Q: What does r²SCAN give for Y3Mg3Pd2Ga [P-62m]?
A: The heat of formation is -0.60 eV per atom.

Task: estimate the r²SCAN+U+rVV10 result for Au$_{2}$VBr$_{6}$ [C2/c].
Answer: heat of formation -0.45 eV per atom

Q: What does r²SCAN give for Sc2NbCo5Si2 [P4/mbm]?
A: The heat of formation is -0.44 eV per atom.

Q: What does r²SCAN+U give for SrCaMn2O6 [Pmc21]?
A: The heat of formation is -2.51 eV per atom.